DFT results

ordered Zr0.5Ti0.5S3, ultrathin sheet by r²SCAN+D3(BJ)-ATM -> CBM effective mass 0.66 m0
zinc blende boron monophosphide (1 1 0), 11.3 Å thin film by vdW-DF-C09 (remark: doubtful: it includes the strain energy of another functional's geometry) -> surface energy σ 2.4 J m-2
WMo2C3 in P-6m2 by r²SCAN+rVV10 -> D(E) averaged from about 0.4 eV below to about 0.4 eV above EF 0.197 states/eV per atom
Ge3Si5 in Pm, neutral Ge vacancy (site 1 of 3), 32-atom cell, Ge-rich by DFT (PBEsol) (remark: doubtful: it includes the strain energy of another functional's geometry) -> E_form 3.4 eV
ordered In0.5Ga0.5Se in Cm by HSE03 -> theoretical band gap 1.1 eV
Zn6Ga2AlBN8 in P1 by SCAN -> mh* (harmonic average over directions) 1.078 m0
ordered Ta0.5Nb0.5N in P-6, point defect C(N) (next to 2 Nb and 3 Ta), 1/18 substitution by DFT (PBEsol) -> ΔE_sub 1.7 eV
MnCoSb4 in P2/m by DFT (PBEsol) -> D(E) averaged from about 0.4 eV below to about 0.4 eV above EF 0.527 states/eV per atom, electron spin polarization in an energy window around EF -31.04 %, maximum site-projected spin moment 2.855 Bohr magnetons